{"compound": "AlNbTiC", "space_group": "No. 187", "system": "+3% strain along [0001], no Poisson relaxation", "method": "DFT-PBEsol", "mean density of states in a window of roughly ±0.2 eV centred on E_F [states/eV per atom]": 0.348, "strain energy [meV/atom]": 10.58, "uniaxial stress (tension positive) [GPa]": 7.891}